Computed values

1. low quartz (silicon(IV) oxide): r²SCAN+U volumetric mass density 2.63 g/cc [expt.: density = 2.648 g/cm³ (α-quartz, calculated from cell)]
2. Mn3Co3Si2 (space group Pn-3m): DFT (r2SCAN) enthalpy of formation -0.40 eV/atom
3. Mn2RhPd2(151) slab (space group Cmmm): DFT (r2SCAN) γ_surf 1.69 J m⁻²
4. YMnCo2B2 (space group P6/mmm): DFT (r2SCAN) bulk modulus B0 178 GPa
5. NaLi3Sr2S4 (space group P3m1): hybrid DFT (HSE06) calculated bandgap 4.20 eV
6. VMn (space group Pm-3m), spin-paired calculation: DFT (r2SCAN) shear modulus 138 GPa, tensile modulus 353 GPa
7. MgInSiN3 (space group C2221): DFT (r2SCAN) mean atomic volume 12.1 Å3/atom
8. manganese monosulfide (MnS) (space group I4/m): hybrid DFT (HSE06) enthalpy of formation -1.14 eV/atom [expt.: MnS (amorphous): formation enthalpy = -1.11 eV/atom (298 K, precipitated, pink)]
9. Ba2GaSe3 (space group P21/c): DFT (r2SCAN) calculated minimum vertical gap between the valence and conduction bands 2.49 eV
10. Al3O5 (space group P-1): DFT (r2SCAN) mean atomic volume 9.6 Å3/atom
11. Cs8MoAs14S4 (space group C2): hybrid DFT (HSE06) calculated minimum vertical gap between the valence and conduction bands 0.66 eV, calculated band gap with SOC 0.64 eV
12. Nb5Fe2Al13 (space group I4/m), double counting: fixed, bands: r2scan, kelvin: 600: r²SCAN+DMFT at 600 K with a fixed double counting smaller of the magnetic-ion shares of the valence and conduction band edge states in DMFT, taken as 0 when no gap exists or a wide band sets it 0.00 %